| Crystal | Case | Method | Remark | Result |
|---|---|---|---|---|
| clean Ru(0001) surface | tetrakis(dimethylamido)hafnium adsorbed on a full inhibitor layer of pentanenitrile (bound by BuCN → C5H8N* + ½ H2; 2.5 per nm²), cell footprint 1.57 nm² | r2SCAN+rVV10 | - | shortest distance from the molecule's H to the surface's Ru 2.69 Å; height of the precursor Hf atom above the topmost heavy atom of the undisturbed layer 3.0 Å; net Bader charge on the adsorbed molecule 0.01 e |
| clean Cu(111) surface | reaction SiH3(NSi2H6) → SiH2(NSi2H6)* + H* at a full inhibitor layer of butanethiol (bound by BuSH → C4H9S* + ½ H2; 6.1 per nm²), less one molecule per cell,, in-plane cell area 1.48 nm², pressure of the gas 10 Pa | transition-state theory on optB88-vdW//r2SCAN+rVV10 | not checked against measurements; assumes that the H is carried off; from a constrained structure, not a true saddle; the top may be a constrained point on the way into the layer; with estimated vibrations | log10(r_net / s⁻¹) per site at 150 °C, competing reactions neglected -8.5; log10(r_net / s⁻¹) per site at 250 °C, competing reactions neglected -7.3; log10(r_net / s⁻¹) per site at 350 °C, competing reactions neglected -6.4 |
| bare TiN(100) | reaction MoCl5 → MoCl4* + Cl* at a full inhibitor layer of methanesulfonic acid (bound by MeSO3H → CH3SO3* + ½ H2; 5.6 per nm²), 1.78 nm² cell | r2SCAN+rVV10 | not checked against measurements; from a constrained structure, not a true saddle | TS energy relative to separated reactants 3.63 eV; ΔE‡ shift of the TS level by the inhibitor (inhibited − uninhibited, best site on each) 9.26 eV |
| methylated a-SiO2 slab modeling SiOCH, bearing 2.8 Si-CH3 groups and 1.4 OH groups per nm² | reaction O-H* + Co(iPr-amd)2 → O-Co(iPr-amd)* + HiPr-amd (Co(iPr-amd)2 = bis(N,N'-diisopropylacetamidinato)cobalt), cell footprint 1.45 nm² | ωB97M-V//r2SCAN+rVV10 | not checked against measurements; one patch of a glass that a learned potential made; the slab may have a lower form | reaction energy from the separated reactants to the adsorbed products -1.84 eV; ΔE, separated reactants → separated products -0.47 eV; reaction energy for desorption of the gaseous product 1.36 eV |
| amorphous HfO2 surface bearing 6.7 OH groups per nm² | reaction acetone → C3H5O* + H* (as an enolate), in-plane cell area 1.19 nm², pressure of the gas 10 Pa | transition-state theory on optB88-vdW//r2SCAN+rVV10 | r2SCAN+rVV10 missed its lab check on sticking probabilities; a by-product's leaving isn't counted; one patch of a glass that a learned potential made; the product can fall back, so it assumes a further step that takes 1 s; with estimated vibrations | log10(r_net / s⁻¹) per site at 150 °C, competing reactions neglected -9.9; log10(r_net / s⁻¹) per site at 250 °C, competing reactions neglected -10.9; log10(r_net / s⁻¹) per site at 350 °C, competing reactions neglected -11.6; log10(r_net / s⁻¹) per site at 450 °C, competing reactions neglected -12.1 |
| a-Si3N4 slab terminated by NH2 (4.3 nm⁻²) and NH (4.3 nm⁻²) | reaction [C7H5O2]* + MoO2Cl2 → Cl* + [C7H5O2]MoO2Cl at a full inhibitor layer of benzoic acid (bound by PhCOOH + NH2* → C7H5O2* + NH3; 4.3 per nm²), less one molecule per cell,, cell footprint 1.16 nm² | rev-vdW-DF2//r2SCAN+rVV10 | not checked against measurements; its edge-sharing tetrahedra may be unusually reactive; one patch of a glass that a learned potential made; the slab has a lower form | reaction energy from the separated reactants to the adsorbed products 0.19 eV |
| clean W(110) surface | H2O adsorbed on a full inhibitor layer of methanethiol (bound by MeSH → CH3S* + ½ H2; 8.1 per nm²), cell footprint 1.48 nm² | r2SCAN+rVV10 | this method missed its lab check on layers' densities and losses | molecular E_ads, negative for exothermic adsorption -0.34 eV |
| disordered RuO2 adlayer on Ru(0001) with surface OH coverage of 3.8 per nm² (model of native RuOx on Ru) | reaction Ru(tmm)(CO)3 → Ru(tmm)(CO)2* + CO (Ru(tmm)(CO)3 = tricarbonyl(trimethylenemethane)ruthenium) at a full inhibitor layer of aniline (bound by aniline + OH* → C6H6N* + H2O; 3.8 per nm²), less one molecule per cell,, in-plane cell area 1.57 nm², pressure of the gas 10 Pa | transition-state theory on r2SCAN+rVV10 | not checked against measurements; from a constrained structure, not a true saddle; one patch of a glass that a learned potential made; the true top may be higher; with estimated vibrations | log10 of the pre-exponential factor for the reaction from the adsorbed state in s⁻¹ at 250 °C 12.8; log10 k_fwd (k_fwd in s⁻¹, adsorbed reactant) at 250 °C -1.0 |